Within rev-vdW-DF2, the reaction Al(C2H5)F2* → Al(C2H5)F* + F* on Al-terminated γ-TiAl(110) is found to have a d(Al–F) at the transition state for the bond being cleaved of 3.15 Å, a magnitude of the imaginary frequency at the transition state in the rigid-slab approximation of 115 cm⁻¹, a q_ads(TS), net Bader charge of -1.49 e and a zero-point energy contribution to the forward activation barrier of -0.02 eV.
Within rev-vdW-DF2, the surface reaction Al(N(CH₃)₂)F₂(ads) → Al(N(CH₃)₂)F(ads) + F(ads) on IrAl(110) with Al/Ir termination is found to have a d(Al–F) at the transition state for the bond being cleaved of 3.39 Å, a magnitude of the imaginary frequency at the transition state in the rigid-slab approximation of 53 cm⁻¹, a q_ads(TS), net Bader charge of -0.39 e and a zero-point energy contribution to the forward activation barrier of -0.02 eV.
the Langmuir–Hinshelwood step AlF(a) + H(a) → Al(a) + HF(a) on the (110) face of Mo was studied in rev-vdW-DF2, where its d(Al–F) at the transition state for the bond being cleaved equals 3.41 Å, its F-H bond length in the transition state (forming bond) equals 0.96 Å, its magnitude of the imaginary frequency at the transition state in the rigid-slab approximation equals 80 cm⁻¹, its q_ads(TS), net Bader charge equals 0.38 e and its zero-point energy contribution to the forward activation barrier equals 0.03 eV.
the dissociation of adsorbed AlClF₂ into adsorbed AlClF and F on the Al/Co-terminated CoAl(110) surface was studied in rev-vdW-DF2, where its d(Al–F) at the transition state for the bond being cleaved equals 2.61 Å, its magnitude of the imaginary frequency at the transition state in the rigid-slab approximation equals 137 cm⁻¹, its q_ads(TS), net Bader charge equals -0.54 e and its zero-point energy contribution to the forward activation barrier equals -0.02 eV.
AlH₃F* → AlH₃* + F* on the Al-terminated Al₃Ti(110) surface was studied in rev-vdW-DF2, where its d(Al–F) at the transition state for the bond being cleaved equals 3.26 Å, its magnitude of the imaginary frequency at the transition state in the rigid-slab approximation equals 81 cm⁻¹, its q_ads(TS), net Bader charge equals -1.95 e and its zero-point energy contribution to the forward activation barrier equals 0.00 eV.
AlCl₃F* → AlCl₃* + F* on the Al-terminated RuAl(100) surface was studied in rev-vdW-DF2, where its d(Al–F) at the transition state for the bond being cleaved equals 3.36 Å, its magnitude of the imaginary frequency at the transition state in the rigid-slab approximation equals 97 cm⁻¹, its q_ads(TS), net Bader charge equals -1.39 e and its zero-point energy contribution to the forward activation barrier equals -0.02 eV.